compound, space group, system, theory, remark, result
anatase TiO2 with 1 Ba for Ti and 1 O vacancy in 16 formula units, -, "lowest arrangement found, stress-free, space group P1, the ideal anatase cell's axes a ≤ b, single domain at 0 K and fixed strain", r²SCAN+rVV10 with PBEsol's Born charges and ε∞, "this method missed its lab check; the anatase cell is partly reconstructed; functionals disagree on whether it's polar; the cell is polar, so this may be a frozen ferroelectric's response", minimum principal static relative permittivity 25.8; principal static dielectric constant ε_2 (ε_1 ≤ ε_2 ≤ ε_3) 50.3; maximum principal static relative permittivity 75.0
isolated slab with 6 metal-atom layers built from bulk P42/nmc ZrO2 in the (001) orientation, -, "indexed on a 3.6 × 3.6 × 5.2 Å cell, in-plane lattice relaxed, with areas as cut, bare", r²SCAN+rVV10, "not checked against measurements; the film left that phase as it relaxed, and what it became depends on the search", "cation-plane spacing d(1–2), numbered from the outermost plane, mean of top and bottom 2.474 Å; cation-plane spacing d(2–3), numbered from the outermost plane, mean of top and bottom 2.753 Å; cation-plane spacing d(3–4), numbered from the outermost plane, mean of top and bottom 2.463 Å"
Sc5Cl8, C2/m, -, rev-vdW-DF2, has imaginary modes; open d shells are described poorly without a U; only collinear orders in a small cell were searched, M_tot per f.u. 0.37 μB; largest local moment 0.26 μB
"O vacancy near the SiO2/strained-Si0.75Ge0.25(001) interface, strain set by Si", -, "2.7 Å into the amorphous SiO2 from interface 1, at a site bonded to 2 Si", DFT-r2SCAN, one site in one model; not converged with the cell's size; the same calculation in HSE06 missed its lab check, U_eff (q = +1) -2.10 eV
the gas-phase protolysis Ru(EtCp)2 + N2H4 → Ru(NH2NH)(EtCp) + EtCpH, -, EtCpH: 1-ethylcyclopentadiene, PBE0-D3(BJ)//ωB97X-D3(BJ), the same calculation in ωB97M-V missed its lab check on transition metals' reaction enthalpies, 298 K reaction enthalpy 232.8 kJ mol⁻¹
gas-phase dissociation WF6(NHMe2) → WF6 + HNMe2, -, -, PBE0-D3(BJ)//ωB97X-D3(BJ), not checked against measurements, bond dissociation energy at 0 K 0.62 eV
Cu2O(111) (clean surface), -, "surface Cu atom (bonded to O, and to Cl of the adsorbate; 0.6 Å below the adsorbate-free surface's top heavy atom) beside reacted HCl (split into Cl (on Cu) and H (on O)), coverage 0.81 per nm²", r²SCAN on r²SCAN+rVV10 geometries, "another termination may be more stable; the surface is metastable, as it has a lower form; includes a rearrangement of the slab; other products may be lower", "ground-state q_Bader(Cu) 0.49 e; Bader atomic charge q(Cu) in the core-hole final state, hole charge counted 1.05 e"
O2 adsorbed on low-cristobalite SiO2(101) with a surface F density of 4.9 nm⁻², -, "coverage 0.61 per nm², intact", r²SCAN+rVV10, -, "min. nonbonded d(O···Si), O in adsorbate, Si in surface 3.35 Å; largest Δd(O-O) on adsorption 0.001 Å"
TiN(100) (clean surface), -, "C atom (in CHO2; bonded to H and 2 O) of reacted HCOOH (split into CHO2 (on Ti) and H (on N)), coverage 0.86 per nm²", PBEsol ΔSCF on r²SCAN+rVV10 geometries, not checked against measurements; other products may be lower, "C 1s core-level shift relative to C bonded to H and 2 O in gas-phase HCOOH, with the work function of the adsorbate-free surface added -5.29 eV"
gas-phase dissociative ionization e⁻ + SiCl2(OMe2) → SiCl2 + Me2O⁺ + 2 e⁻, -, -, ωB97M-V//ωB97X-D3(BJ), not checked against measurements, 0 K thermochemical limit for the reaction 10.40 eV
one K atom on free-standing graphene with a hexavacancy (one ring removed), -, -, HSE06+rVV10 on r²SCAN+rVV10 geometries, not checked against measurements; leaving the opening costs more, energy barrier for passing through the monolayer from the landing site 0.07 eV
metallic silver, "Fm-3m, No. 225", "unsupported 4.03-nm-thick nanosheet with (111) faces, made, 17 atomic layers, 300 K, current along [10-1]", PBEsol + non-self-consistent spin-orbit coupling on rescaled r²SCAN geometries, not checked against measurements, ballistic-limit G/W (chemical potential shift Δμ = -0.2 eV) 45.6 G₀/nm; ballistic-limit G/W (chemical potential shift Δμ = -0.1 eV) 46.3 G₀/nm; ballistic-limit G/W (chemical potential shift Δμ = +0.1 eV) 47.0 G₀/nm; ballistic-limit G/W (chemical potential shift Δμ = +0.2 eV) 47.3 G₀/nm
Si dangling bond with two Ge back bonds and one Si back bond near the interface between a HfO2/SiO2 stack and Si0.75Ge0.25(001) strained to the Si lattice constant, -, "0.6 Å into the Si0.75Ge0.25 from interface 4, the lower (001) face of Si0.75Ge0.25 against SiO2, total charge +1, reaction: Si-H → bare Si + H in a nearby bond", HISS, one path at one site in one model; the same calculation in HSE06 missed its lab check, energy of the transition state relative to the neutral passivated site alone and a hole at the valence edge of Si0.75Ge0.25 2.64 eV; energy of the final state relative to the neutral passivated site alone and a hole at the valence edge of Si0.75Ge0.25 1.80 eV
"Si at the Cu/β-Si3N4 coincidence phase boundary, (111) plane of Cu against (0001) plane of β-Si3N4", -, "one solute atom per 0.50 nm², matched at 9:1 surface cells, rotated by 0°, Si3N4 strained by -0.3% and -0.3%", DFT-r2SCAN, "not checked against measurements; an idealized interface, with no sites tried inside the Si3N4; the conductor would break within itself first; the fracture surfaces are metastable", "E_seg^FS, solute from a bulk substitutional site in Cu to the Cu fracture surface (negative = binding) -0.44 eV"
scission of surface-bound Co(CH3)Cl into surface-bound CoCl and CH3 on the Al/Co termination of CoAl(110), -, -, optB88-vdW//rev-vdW-DF2, the same calculation in rev-vdW-DF2 missed its lab check, activation energy from the adsorbed reactant 0.09 eV
regular O atom near the interface of HfO2/SiO2 on Si(001), -, "1.0 Å into the amorphous SiO2 from interface 1, the upper (001) face of Si against SiO2, total charge +1, reaction: H in a bond of the channel → H on the interface's O", r²SCAN + harmonic transition-state theory, one path at one site in one model; only H's modes are counted; no tunnelling; not checked against measurements, factor by which the reverse reaction is faster with hydrogen than with deuterium at 125 °C 4.6; factor by which the reverse reaction is faster with hydrogen than with deuterium at 400 °C 2.5